DFT results

According to LAK + Landauer transport, Ta at the Σ19 (331)[1-10] symmetric tilt grain boundary in fcc Cu (substituting for Cu, 3.59 solute atoms per nm²) (remark: the same calculation in r2SCAN missed its lab check on pure metals' clean boundaries; may not be converged) has a ΔRA relative to the clean boundary of 0.341 fΩ m², a resistance–area product (RA) of 0.604 fΩ m², a R̄ of 41.1 % and a conductance per area from the Landauer formula of 0.6804 ×10¹⁵ S/m². At the PBEsol + Landauer transport level, the magnesium-containing Σ = 3 (111)[1-10] symmetrical tilt (coherent twin) boundary in face-centred cubic Ir (Ir-site substitution, solute areal density 3.12 nm⁻²) (remark: the same calculation in r2SCAN missed its lab check on pure metals' clean boundaries; may not be converged) shows a ΔRA relative to the clean boundary of 0.283 fΩ m², a resistance–area product (RA) of 0.380 fΩ m², a R̄ of 42.1 % and a conductance per area from the Landauer formula of 1.108 ×10¹⁵ S/m². At the LAK + Landauer transport level, Ag substituting for Al at the Σ3 (111)[1-10] symmetric tilt grain boundary in CsCl-type NiAl (3.52 solute atoms per nm²) (remark: the same calculation in r2SCAN missed its lab check on pure metals' clean boundaries; may not be converged) shows a ΔRA relative to the clean boundary of 0.159 fΩ m², a resistance–area product (RA) of 0.877 fΩ m², a R̄ of 48.6 % and a conductance per area from the Landauer formula of 0.5542 ×10¹⁵ S/m². At the LAK + Landauer transport level, Mg at the Σ17 (530)[001] symmetric tilt grain boundary in bcc Mo (substituting for Mo, 1.15 solute atoms per nm²) (remark: the same calculation in r2SCAN missed its lab check on pure metals' clean boundaries; may not be converged) shows a ΔRA relative to the clean boundary of 0.065 fΩ m², a resistance–area product (RA) of 1.00 fΩ m², a R̄ of 53.6 % and a conductance per area from the Landauer formula of 0.5355 ×10¹⁵ S/m². According to LAK + Landauer transport, Ag solute at the fcc Rh Σ7 (321)[-111] STGB (Rh-site substitution, solute areal density 1.23 nm⁻²) (remark: the same calculation in r2SCAN missed its lab check on pure metals' clean boundaries; may not be converged) has a ΔRA relative to the clean boundary of 0.008 fΩ m², a resistance–area product (RA) of 0.502 fΩ m², a R̄ of 53.9 % and a conductance per area from the Landauer formula of 1.073 ×10¹⁵ S/m².